Within TASK, trigonal Li3Na3Ni2O6Zn (P31m, No. 157) is found to have a density of states within about 0.4 eV of the Fermi level of 0.170 states/eV per atom, a spin polarisation near the Fermi level of -100 % and a largest spin moment on one atom of 1.571 μB.
Within DFT-PBEsol, monoclinic Ba3Ga4Si2 (C2/m, No. 12) is found to have a density of states within about 0.4 eV of the Fermi level of 0.511 states/eV per atom.
Cd substituting for Pd (15-fold site) in CaPd12 (P6/mmm) (8.33% Cd) was studied in WC (remark: doubtful), where its density of states within about 0.4 eV of the Fermi level equals 1.297 states/eV per atom.
Within HSE12s, a gold-on-rhodium substitution (5-fold site) in tetragonal La2Rh3Si4Zn (P-4m2, No. 115) (1 of 12 replaced) is found to have a density of states within about 0.4 eV of the Fermi level of 0.438 states/eV per atom.
Within DFT-PBEsol, a zinc-on-indium substitution in tetragonal CuFe2InSe4 (I-42m, No. 121) (1 of 4 replaced) is found to have a density of states within about 0.4 eV of the Fermi level of 0.674 states/eV per atom, a net spin moment of the cell of 0.002 μB and a largest spin moment on one atom of 2.870 μB.
A manganese-on-titanium substitution (site 1 of 3) in rhombohedral Ni3Ti4 (R-3, No. 148) (1 of 16 replaced) was studied in DFT-PBEsol, where its density of states within about 0.4 eV of the Fermi level equals 1.209 states/eV per atom.
Within DFT (LDA), a silver-on-scandium substitution in trigonal discandium carbide (P-3m1, No. 164) (5.56% Ag substitution) is found to have a density of states within about 0.4 eV of the Fermi level of 0.772 states/eV per atom.
orthorhombic Ag2Cu3NiSn2 (Pmm2, No. 25) was studied in DFT-PBEsol, where its density of states within about 0.4 eV of the Fermi level equals 0.360 states/eV per atom.